Calculated properties

crystal; space group; method; remark; ΔH_mix relative to Ra₂ScSbO₆ (Fm3̄m) and Ca₂ScSbO₆ (Fm3̄m) [meV atom⁻¹]
RaCaScSbO6; F-43m; r²SCAN-L; doubtful: the cell and its end members may not have kept one structure; 24.97